{"compound": "the aqueous cleavage of the Si-Si bond of Si(SiH3)3-SiH3 (a cluster model of silicon) by HF2⁻", "system": "3 further explicit waters, etchant at 1 mol/L, associative path", "method": "B3LYP-D4/C-PCM", "remark": "this method missed its lab check", "Gibbs free energy at 25 °C of the upper point relative to the lower point (points taken from the ωB97M-V barrier) [kJ/mol]": 156.8}
{"compound": "amorphous indium gallium zinc oxide with an atomic ratio of In:Ga:Zn = 1:1:2", "system": "O atom (neighbours Zn at 2.02 Å (which has 4 O), In at 2.15 Å (5 O), In at 2.15 Å (6 O), In at 2.17 Å (5 O)), quenched sample no. 2, free of defects, convolved with a 1 eV broadening function, energies calibrated on the observed peak of ZnO", "method": "LAK with a full core hole on r2SCAN geometries", "remark": "such values missed their lab check; a learned potential made the glass", "O K-edge XANES onset energy at σ = 0.25 Mb [eV]": 531.79, "center of mass of the O K-edge XAS spectrum between 528 and 548 eV [eV]": 538.41, "energy position of peak 1 of 3 in the O K-edge X-ray absorption near-edge structure [eV]": 533.4, "absorption peak position E_peak at the O K edge (peak 2 of 3) [eV]": 536.8, "position of the 3rd of 3 oxygen K-edge X-ray absorption peaks [eV]": 539.0}